DFT results

According to hybrid DFT (HSE06), Ba1 Bi3 Na2 O13 Tc1 [P-3] has a computed VBM–CBM gap of 2.7 eV.
According to hybrid DFT (HSE06), B2 Ba1 Ge1 O6 [R-3c] has a computed VBM–CBM gap of 6.2 eV.